Simulation summary

Within HSE06, a-In-Ga-O (In:Ga = 1:5) containing an Cl_i defect (mean over 3 sites with 1 In + 1 Ga around the defect's anion) (remark: a learned potential made the glass; not checked against measurements; a lower hop is often missed; one hop doesn't show how mobile it is) is found to have a minimum Cl jump barrier, charge state -1 of 1.05 eV. Within r²SCAN, a molecule of O2 occupying an interstice of a low-density amorphous InGaZnO4 network (mass density 5.53 g/cm³) (mean over sites beside voids) (remark: a learned potential made the glass; not checked against measurements; it may sooner change its charge at most sites; a lower hop is often missed; one hop doesn't show how mobile it is) is found to have a lowest activation barrier ΔE‡ for single-step O2 migration (charge 0) of 1.43 eV. interstitial F in amorphous In-Ga oxide (In:Ga = 2:1) (mean over 6 sites with 2 In + 1 Ga around the defect's anion) was studied in HSE06 (remark: a learned potential made the glass; not checked against measurements; a lower hop is often missed; one hop doesn't show how mobile it is), where its minimum F jump barrier, charge state -1 equals 1.33 eV. F on O's site in amorphous In-Zn oxide (In:Zn = 1:1) (mean over sites) was studied in HSE06 (remark: a learned potential made the glass; not checked against measurements; a lower hop is often missed; one hop doesn't show how mobile it is; the sites that gave a value needn't be typical), where its minimum F jump barrier, charge state +1 equals 1.75 eV.